First-principles data

The reaction O-H* + MoO2Cl2 → O-MoO2Cl* + HCl at a full inhibitor layer of 2,2,6,6-tetramethyl-3,5-heptanedione (enol) (bound by Hthd + OH* → C11H19O2* + H2O; 1.4 per nm²) on amorphous SiO2 with 4.1 OH per nm² (1.45 nm² cell) was studied in HSE06-D3(BJ)//r2SCAN+rVV10 (remark: not checked against measurements; one patch of a glass that a learned potential made; the reference layer relaxed to a lower form; the slab has a lower form), where its TS energy relative to separated reactants equals 0.16 eV, its ETS − EIS, with the adsorbed state as initial state (IS) equals 0.87 eV, its reaction energy with the products still adsorbed, referenced to the separated reactants equals -0.21 eV and its ΔE_rxn (separated reactants → separated products) equals 0.05 eV. Within r2SCAN meta-GGA, an O atom (bonded to 1 In, 1 Ga and 1 Zn; 3.20 Å from the defect) at interstitial H (charge -1; as H on metal; nearest metals Zn at 1.7 Å, In at 1.9 Å, Zn at 2.6 Å, Zn at 3.4 Å and Ga at 3.4 Å) in amorphous InGaZnO4 (remark: such values missed their lab check; a learned potential made the glass; usually not the lowest form at this charge) is found to have a nuclear quadrupole coupling constant C_Q of ¹⁷O of 5.94 MHz and an EFG asymmetry parameter η of 0.47.